r2SCAN predicts that Y3GeS2 [Immm] has a 450 nm reflectance of 30 %, a 550 nm reflectance of 31 %, a 633 nm reflectance of 30 % and a 650 nm reflectance of 30 %.
r2SCAN gives rhombohedral In2Sc2S [No. 166] a 450 nm reflectance of 44 %, a 550 nm reflectance of 54 %, a 633 nm reflectance of 58 % and a 650 nm reflectance of 59 %.
r2SCAN gives Zr4GaGe3 [Pm] a 450 nm reflectance of 45 %, a 550 nm reflectance of 46 %, a 633 nm reflectance of 49 % and a 650 nm reflectance of 50 %.
r2SCAN predicts that monoclinic Ni2TiHf [No. 11] has a 450 nm reflectance of 51 %, a 550 nm reflectance of 53 %, a 633 nm reflectance of 55 % and a 650 nm reflectance of 56 %.
r2SCAN predicts that orthorhombic Ni4Mg2Si3 [No. 64] has a 450 nm reflectance of 48 %, a 550 nm reflectance of 57 %, a 633 nm reflectance of 59 % and a 650 nm reflectance of 60 %.
r2SCAN gives hexagonal Nb3Se3S [No. 176] a 450 nm reflectance of 36 %, a 550 nm reflectance of 43 %, a 633 nm reflectance of 41 % and a 650 nm reflectance of 41 %.
r2SCAN gives orthorhombic RhTi3 [No. 71] a 450 nm reflectance of 51 %, a 550 nm reflectance of 58 %, a 633 nm reflectance of 63 % and a 650 nm reflectance of 63 %.
r2SCAN gives hexagonal GaTa2B [No. 194] a 450 nm reflectance of 43 %, a 550 nm reflectance of 46 %, a 633 nm reflectance of 48 % and a 650 nm reflectance of 49 %.